First-principles data

NiCrF6 in R-3, on the lattice of NiMoF6 / DFT-HSE06 (remark: without LO-TO splitting) / maximum zone-center phonon frequency (no LO-TO splitting) 653 cm-1
α-GeTe in R3m / DFT-PBEsol / lowest zone-center optical phonon frequency (negative if imaginary) 75.66 cm-1
PdSnSe2 in R-3m / SG4 / lowest zone-center optical phonon frequency (negative if imaginary) 92.91 cm-1
Cs2NaAlBr6 in Fm-3m / DFT-r2SCAN / ε_s 7.5
NaBaAs in P4/nmm / DFT-PBEsol / cell volume per atom 29.5 A^3/atom
PbMg2SeTe2 in Cm / MS2 / average electron effective mass 0.65 m0
MgS in P42/mnm / DFT-HSE06 / computed energy band gap 4.53 eV
BaY2Si6 in R-3m / DFT-PBEsol / formation enthalpy -0.48 eV per atom
LaZn2P2 in I4/mmm / DFT-r2SCAN / cell volume per atom 18.8 A^3/atom
Ca4TeSI2 in P2/m, on the lattice of Ba4TeSI2 / DFT-r2SCAN / N(E) within ~0.2 eV of E_F 0.509 states/eV per atom
Te in P3221 / HSE06+D3 / ρ 5.515 g/cm3 / mean NN distance 2.735 angstrom / cell length a 8.544 angstrom / lattice parameter c 5.470 angstrom / average distance from the Te site to its 2 nearest neighbors 2.735 angstrom [observed: Te (hexagonal, P3121): density 6.2316 g/cm³ (298 K, X-ray diffraction)]
NbCoGa2 in P4/mmm / PBEsol+DMFT / largest local d moment surviving at long times in the paramagnet 0.322 μB / highest instantaneous on-site magnetic moment of the d electrons 1.706 μB / quasiparticle mass enhancement 1.505